Simulation summary

crystal & symmetry & case & functional & remark & result \\
\hline
V6SnGe & Pm-3 & Zn substituting for Ge, 1 in 4 & HSE06 & - & substitution energy 2.21 eV \\
rhombohedral Sc5C (scandium carbide) & R-3m, no. 166 & (11-20) slab, 8.1 Å film & PBEsol & - & surface energy per unit area 1.56 J m⁻² \\
Ga5P4As & I-4m2 & (100) surface, 3.9 Å film & HSE06 & - & avg. NN distance rNN 2.300 angstrom; slab thickness d between the centres of the outermost atoms 3.234 angstrom; minimum distance between any two atoms 2.279 angstrom \\
Sc4PAsSb2 & Imma & - & PET-OMat-S (machine-learned potential) & - & GH 39.90 GPa; Young's modulus (Voigt–Reuss–Hill average) 101.9 GPa; max. Γ phonon freq. (computed cell) 290.2 cm^-1; νH 0.277; speed of sound (longitudinal, polycrystalline) 5.156 km s⁻¹; speed of sound (shear waves, polycrystal) 2.863 km s⁻¹ \\
tetragonal Ti-Nb-Zn compound Ti2NbZn3 & P4/mmm, no. 123 & (110) slab, 6.0 Å film & HSE06 & - & calculated energy band gap 0.00 eV \\
tetragonal Sr2Sb (strontium antimonide) & I4/mmm, no. 139 & (100) slab, 12.4 Å film & r²SCAN & - & avg. NN distance rNN 3.376 angstrom; slab thickness d between the centres of the outermost atoms 11.08 angstrom; minimum distance between any two atoms 3.180 angstrom \\
tetragonal Ba-Sr-Mg-In compound Ba4Sr8Mg3In & I4mm, no. 107 & - & LDA & doubtful: it includes the strain energy of another functional's geometry & heat of formation -0.02 eV/atom \\
wurtzite InN & P63mc & - & vdW-DF3-opt1 & - & calculated electronic gap between occupied and empty levels 0.000 eV \\
monoclinic ordered PtS0.5Se0.75Te0.75 & Pm, no. 6 & neutral platinum vacancy (V_Pt) (site 2 of 4), 24-atom cell & PBEsol & - & average outward movement of the atoms coordinating the defect site 0.082 angstrom; maximum host-atom displacement Δr_max 0.253 angstrom \\
tetragonal Pt-Au compound PtAu & P4/nmm, no. 129 & (110) slab, 7.9 Å film & PBEsol & - & avg. NN distance rNN 2.759 angstrom; slab thickness d between the centres of the outermost atoms 6.107 angstrom; minimum distance between any two atoms 2.715 angstrom \\
cubic CaCu6O8 (calcium copper oxide) & Fm-3m, no. 225 & neutral hydrogen at an interstitial site (H_i), 30-atom cell, from the pure elements & r2SCAN+D4 & - & ΔEf -0.81 eV \\
hexagonal TiNbWN3 (titanium niobium tungsten nitride) & P-6, no. 174 & neutral oxygen at an interstitial site (O_i), 36-atom cell & HSE06 & - & density of states N(E) averaged over approximately EF ± 0.4 eV 0.046 states/eV per atom \\
monoclinic AcHO2 & P2_1/m, no. 11 & - & HSE06 & - & calculated energy band gap 4.71 eV \\
cubic Rb2NaTlF6 (rubidium sodium thallium fluoride) & Fm-3m, no. 225 & lead at the thallium position (Pb_Tl), 1 in 4 & GW (G₀W₀@r2SCAN) & doubtful & calculated largest eigenvalue gap in the neighborhood of the Fermi level 3.180 eV \\
TiSn4S9Se & Cm & - & EV93 & - & electron effective mass m* 1.07 m₀ \\
rhombohedral LiSr3TaO6 (lithium strontium tantalum oxide) & R-3c, no. 167 & neutral strontium vacancy (V_Sr), 44-atom cell & r²SCAN & - & calculated largest eigenvalue gap in the neighborhood of the Fermi level 4.334 eV; calculated electronic gap between occupied and empty levels 0.000 eV \\